Relaxed structures from a DFT study of the reaction H2O(g) + C2H5* → OH* + C2H6(g) (exchange with a surface group; the molecule's H atom bonds to the surface group's C atom, and the rest of the molecule stays on the surface) at a surface Ga atom on otherwise clean GaN(10-10)

They can include metastable forms and reference structures, such as a clean host or a free molecule. Learned potentials proposed many of the starting structures, and made any amorphous part.

A slab (Ga48H18N48O), relaxed in r2SCAN+rVV10 with the first 48 atoms held:
115
Lattice="12.7076 0 0 0 10.3482 0 0 0 25" pbc="T T F"
H 0 4.658 6
H 3.177 4.658 6
H 6.354 4.658 6
H 9.531 4.658 6
H 0 9.832 6
H 3.177 9.832 6
H 6.354 9.832 6
H 9.531 9.832 6
H 0 2.281 6.529
H 3.177 2.281 6.529
H 6.354 2.281 6.529
H 9.531 2.281 6.529
H 0 7.455 6.529
H 3.177 7.455 6.529
H 6.354 7.455 6.529
H 9.531 7.455 6.529
Ga 0 0 7.483
Ga 3.177 0 7.483
Ga 6.354 0 7.483
Ga 9.531 0 7.483
N 0 1.949 7.483
N 3.177 1.949 7.483
N 6.354 1.949 7.483
N 9.531 1.949 7.483
Ga 0 5.174 7.483
Ga 3.177 5.174 7.483
Ga 6.354 5.174 7.483
Ga 9.531 5.174 7.483
N 0 7.123 7.483
N 3.177 7.123 7.483
N 6.354 7.123 7.483
N 9.531 7.123 7.483
Ga 1.589 2.587 8.4
Ga 4.765 2.587 8.4
Ga 7.942 2.587 8.4
Ga 11.119 2.587 8.4
N 1.589 4.536 8.4
N 4.765 4.536 8.4
N 7.942 4.536 8.4
N 11.119 4.536 8.4
Ga 1.589 7.761 8.4
Ga 4.765 7.761 8.4
Ga 7.942 7.761 8.4
Ga 11.119 7.761 8.4
N 1.589 9.71 8.4
N 4.765 9.71 8.4
N 7.942 9.71 8.4
N 11.119 9.71 8.4
N 1.594 1.93 10.22
N 4.765 1.923 10.211
N 7.937 1.93 10.221
N 11.119 1.926 10.224
Ga 1.588 5.129 10.245
Ga 4.765 5.139 10.233
Ga 7.943 5.128 10.245
Ga 11.119 5.13 10.249
N 1.589 7.094 10.222
N 4.765 7.099 10.221
N 7.941 7.094 10.222
N 11.119 7.096 10.222
Ga 1.588 10.315 10.244
Ga 4.765 10.311 10.243
Ga 7.943 10.314 10.244
Ga 11.119 10.309 10.246
Ga 0.005 2.583 11.112
Ga 3.194 2.571 11.131
Ga 6.336 2.571 11.131
Ga 9.526 2.583 11.113
Ga 0 7.762 11.108
Ga 3.175 7.768 11.1
Ga 6.356 7.768 11.101
Ga 9.531 7.761 11.109
N 0.003 4.521 11.168
N 3.191 4.519 11.163
N 6.34 4.519 11.164
N 9.528 4.521 11.168
N 0.001 9.697 11.163
N 3.177 9.698 11.159
N 6.354 9.698 11.159
N 9.53 9.697 11.163
N 0.003 1.907 13.006
N 3.188 1.923 12.977
N 6.343 1.923 12.978
N 9.528 1.907 13.006
Ga 3.142 5.127 13.031
Ga 6.389 5.127 13.031
N 0.002 7.075 12.999
N 3.182 7.072 12.998
N 6.349 7.073 12.997
N 9.529 7.075 12.999
Ga 0.001 5.127 13.095
Ga 9.53 5.127 13.094
Ga 0 10.308 13.089
Ga 3.169 10.331 13.077
Ga 6.361 10.331 13.078
Ga 9.531 10.308 13.089
Ga 1.607 2.711 13.645
Ga 7.924 2.711 13.645
Ga 11.119 2.722 13.643
Ga 1.59 7.901 13.634
Ga 4.765 7.925 13.608
Ga 7.941 7.901 13.634
Ga 11.119 7.896 13.637
Ga 4.765 2.535 13.949
N 1.597 4.511 13.896
N 4.765 4.488 13.874
N 7.934 4.512 13.896
N 11.119 4.514 13.896
N 1.592 9.689 13.885
N 4.765 9.706 13.881
N 7.939 9.689 13.885
N 11.119 9.687 13.888
H 4.765 4.762 14.858
O 4.762 2.09 15.692
H 4.763 1.129 15.781
